Computed values

| crystal | symmetry | case | functional | result |
|---|---|---|---|---|
| ordered Al₀.₆₂₅In₀.₁₂₅Ga₀.₂₅Sb₀.₂₅As₀.₇₅ | Pm | -2% strain applied along the [010] axis | DFT-PBE | calculated smallest direct gap 0.545 eV |
| ordered SnSe₀.₄Te₀.₆ | R-3m | -2.4% strain applied along the [0001] axis | PET-MAD-S 1.6 (machine-learned potential) | average volume per atom 30.2 Å³/atom |